compound, space group, case, theory, remark, result
La3Mn2N5(010), Immm, film thickness 5.6 Å, HSE12s, not the ground state; doubtful: this k-mesh is coarse for a metal, electron work function 3.16 eV
Ta4Ir(101), I4/m, film thickness 9.0 Å, HLE17, -, electron work function 3.97 eV
BaRhPdSb2(100), P4/nmm, film thickness 9.4 Å, HSE06, -, D(E) averaged from about 0.2 eV below to about 0.2 eV above EF 0.559 states/eV per atom
Au8Cu7Mo, Fmmm, short dopant–dopant distance, PET-MAD-S 1.6 (machine-learned potential), -, E(pair) − E(isolated defects) -1.431 eV
Zr2TaAu2, I4/mmm, -, PBEsol, -, mean atomic volume 18.9 Å³/atom
RbMnAs, P4/nmm, "neutral Rb vacancy, 24-atom cell", PBEsol, -, mean outward displacement of first-shell atoms from the defect site -0.002 Å; largest displacement magnitude among host-lattice atoms 0.036 Å
Mg4Pd5Au4, P-1, -, HSE06, -, D(E) averaged from about 0.4 eV below to about 0.4 eV above EF 0.279 states/eV per atom
V5Pd(110), C2/m, film thickness 11.4 Å, HSE06, doubtful: it includes the strain energy of another functional's geometry, surface energy per unit area 2.61 J/m²
Cs2RuCl2Br4, I4/mmm, -, PBEsol, -, D(E) averaged from about 0.4 eV below to about 0.4 eV above EF 0.465 states/eV per atom; spin polarization around the Fermi energy -86.20 %; largest local spin magnetic moment μ_spin 1.298 μ_B
Sc3RuPt2, -, "thin (10-10)-oriented layer, film thickness ~12 Å, {211}-oriented with respect to the parent cubic axes, Pd in place of the outermost Pt", rVV10, -, computed VBM–CBM gap 0.00 eV
As2O3, C2, "sheet, 1 layer", rVV10, -, average electron effective mass 2.19 m_e
ordered In0.75Ga0.25Sb0.25As0.75, Pm, -, r²SCAN, -, mean atomic volume 29.2 Å³/atom
Fe4Si3Ge, Im-3m, -, r²SCAN, -, computed VBM–CBM gap 0.00 eV
Tl2ZrBr6, C2/m, "Pb substituting for Tl, 1 in 8", PBEsol, -, ΔE_sub 1.25 eV
Mg4SiGeO8, Pmc21, -, OFR2, doubtful: it includes the strain energy of another functional's geometry, enthalpy of mixing ΔH_mix from the Pnma end members Mg2SiO4 and Mg2GeO4 3.066 meV per atom
SrYAgSTe2(010), Cmcm, film thickness 14.3 Å, r²SCAN, -, surface energy per unit area 0.57 J/m²